Computed values

We ran r2SCAN+rVV10 on WTlOBr4 (C2/m) (-0.8% biaxial strain in the (100) plane) and found that its first-shell Tl bond distance (max.) is 3.346 Å and its strain along the (100) plane normal is 0.676 %.